[r2SCAN+rVV10] isolated HfO2(101) slab of 6 cation layers cleaved from the bulk polar orthorhombic Pmn21 phase, (hkl) referred to 3.4 × 5.1 × 3.8 Å, 2 H2O adsorbed on either face per 26 Å² cell, faces denoted by the polarization sense as cut (remark: not checked against measurements): energy of the parent bulk crystal relative to the bulk monoclinic (P21/c) phase = 109.9 meV per cation